Computed values

r²SCAN+rVV10 gives NbNi3P3 (Pbam) a mass density of 6.63 g/cm3, a formation energy ΔE_cp relative to the most competing phases of -10 meV atom⁻¹, a crystal binding energy relative to isolated atoms of 5.31 eV atom⁻¹ and a N(E_F) of 0.40 per eV per atom.
r²SCAN+rVV10 gives La3Th9Sb13Te3 (R3) a volume per atom of 30.5 Å³ per atom.